- orthorhombic POCl3 [Pmn2_1]: MVS (remark: doubtful) me* 1.97 m_e
- tetragonal CaAgTeF [P4/nmm], +1% uniaxial strain along [001]: DFT-PBEsol me* 0.21 m_e
- oxide argyrodite Li6PO5Br, +0.5% biaxial strain in the (001) plane: DFT-PBEsol me* 0.54 m_e
- monoclinic ZrPt2Se6 [C2/m]: DFT-r2SCAN me* 0.62 m_e